Calculated properties

ZrNb3Ru (R3m) / MS-PBEl / near-Fermi-level density of states (DOS, window half-width ≈ 0.4 eV) 0.853 states/eV per atom
Pd3In2As (Cmc21) / PBEsol / Debye temperature from elastic constants 232.9 K
InGa3Te2Se2 (P1) / r²SCAN+D3(BJ) / calculated E_gap 0.57 eV
SnSi7GeC (Cm) / PBEsol / H_V (empirical estimate) 8.159 GPa / polycrystalline longitudinal elastic wave velocity v_l 6.879 km/s / isotropic aggregate V_S 3.937 km/s / Debye temperature from elastic constants 487.6 K
Ta5Ga3 (I4/mcm), (100) surface, 10.2 Å film / HSE12s (remark: doubtful: it includes the strain energy of another functional's geometry) / specific surface energy 2.89 J/m^2
Hg2SiS4 (I-4), Ga-on-Hg substitution (site 2 of 2), 1 in 10 / r2SCAN / lattice parameter along the a axis 5.549 angstrom / cell parameter along the c axis 10.58 angstrom / average bond length at the dopant site (4 nearest neighbors) 2.315 angstrom / lattice volume change on a per-atom basis -0.202 %
InAl3N2P2 (P3m1), Ga-on-Al substitution (site 2 of 3), 1 in 12 / PBEsol / near-Fermi-level density of states (DOS, window half-width ≈ 0.4 eV) 0.111 states/eV per atom
B1 CdO(001) surface, 21.2 Å film / LDA / near-Fermi-level density of states (DOS, window half-width ≈ 0.2 eV) 0.234 states/eV per atom
PdPtGe (P4/nmm), neutral O in an interstitial position, 24-atom cell / MVS / near-Fermi-level density of states (DOS, window half-width ≈ 0.4 eV) 0.206 states/eV per atom
Ta3W2Mo3 (Immm) / PET-OMat-S (machine-learned potential) / volume per atom 16.7 Å3/atom
GaAl2P2Sb (Cm) / HSE06 / minimum interatomic distance 2.373 angstrom
ScHfCu, thin (100)-oriented layer, about 8 Å thick, with Au for the outermost Cu / MGGAC / near-Fermi-level density of states (DOS, window half-width ≈ 0.2 eV) 0.669 states/eV per atom / spin polarization near the Fermi level 10.56 % / maximum local spin moment 0.350 μB
SrAu2Al2(100) surface (P4/nmm), 4.4 Å film / HSE06 (remark: doubtful: it includes the strain energy of another functional's geometry) / specific surface energy 0.90 J/m^2
Cs3PoSe (P-6), As-on-Po substitution (site 2 of 2), 1 in 6 / PBE0 (remark: doubtful) / calculated widest DOS gap near the Fermi level E_F 1.914 eV
ZrRuPdGa (I-4m2), (100) surface, 4.2 Å film / HSEsol / near-Fermi-level density of states (DOS, window half-width ≈ 0.2 eV) 0.440 states/eV per atom
TiWCu, thin (100)-oriented layer, about 8 Å thick (on the ordered crystal's own axes), with Pt for the outermost Cu / HSE06 / work function Φ 4.06 eV
Ag2TlAlS4 (I-4) / r2SCAN / lattice parameter along the a axis 5.829 angstrom / cell parameter along the c axis 10.99 angstrom / volumetric mass density 5.117 g/cm3 / average nearest-neighbour interatomic distance 2.372 angstrom / average distance from Ag to its 4 nearest neighbors 2.557 angstrom
AsTe2 (P-3m1), (10-11) surface, 15.0 Å film / HSE06 / calculated E_gap 0.00 eV
TiRuPtAl (P4mm), Zr-on-Ti substitution, 1 in 8 / rev-vdW-DF2 (remark: doubtful: it includes the strain energy of another functional's geometry) / substitution energy E_sub 0.31 eV
MoReS3Se (P2/m) / rVV10 (remark: without LO-TO splitting) / maximum zone-center phonon frequency (no LO-TO splitting) 388 cm^-1
TaPt(001) surface (Pmma), 9.9 Å film / rev-vdW-DF2 / near-Fermi-level density of states (DOS, window half-width ≈ 0.2 eV) 0.873 states/eV per atom
BaPt2In(11-20) surface (R-3m), 4.6 Å film / PBEsol / specific surface energy 0.96 J/m^2
Sc6SbAs3S2 (P-1), Y-on-Sc substitution (next to 3 As, 2 S and 1 Sb), 1 in 18 / HSE06 / substitution energy E_sub -0.32 eV
TiMoSe4, 2D sheet / WC / near-Fermi-level density of states (DOS, window half-width ≈ 0.4 eV) 0.618 states/eV per atom
PtSeTe (P3m1), neutral missing Te atom (site 4 of 4), 36-atom cell, from the pure elements / r²SCAN+SOC (remark: doubtful: it includes the strain energy of another functional's geometry) / defect formation enthalpy ΔH_f 1.39 eV
ZrSnSe4, neutral missing Se atom (site 1 of 3) in a sheet, 36-atom cell, from the pure elements / LDA (remark: doubtful: it includes the strain energy of another functional's geometry) / defect formation enthalpy ΔH_f 2.42 eV
Ir4CuGa3(100) surface (I4/mmm), 4.2 Å film / HISS (remark: doubtful: it includes the strain energy of another functional's geometry) / specific surface energy 2.31 J/m^2
Zr2RuZn (P4/mmm), (110) surface, 11.5 Å film / r²SCAN+D3(BJ)-ATM / near-Fermi-level density of states (DOS, window half-width ≈ 0.2 eV) 0.520 states/eV per atom
La2PdAgSb4 (P-4m2), Au-on-Pd substitution, 1 in 4 / HSE06 (remark: doubtful: it includes the strain energy of another functional's geometry) / substitution energy E_sub 0.42 eV
hexagonal β-CuCNS, I-on-S substitution, 1 in 8 / r²SCAN+D3(BJ)-ATM / net spin magnetization integrated over the cell 1 μB / maximum local spin moment 0.383 μB
BaCaAs2 (P-6m2) / PET-OMAD-S (machine-learned potential) / lowest q = 0 optical phonon frequency ν_opt (minus sign if imaginary) 95.24 cm^-1
Cd5S2Se2Te (Cm), (010) surface, 6.4 Å film / SCAN+rVV10 / calculated E_gap 1.86 eV